First-principles data

1. In2GaPAs2 (P3m1): PET-OMat-S (machine-learned potential) lowest Γ-point phonon frequency excluding acoustic modes (imaginary reported as negative) 39.04 cm-1
2. ordered Si0.75Ge0.25SSe (P1, triclinic): PET-OMAD-S+D3(BJ) (machine-learned potential) B0 27 GPa
3. demicheleite-(Cl) (BiSCl) (Pnma), As substituting for S, 1 in 8: PBE+D3(BJ) substitution energy E_sub 2.2 eV
4. ordered Ga0.2Al0.8As (Cm, monoclinic), (010) facet, 8.0 Å thin film: PBE electron affinity χ 4.1 eV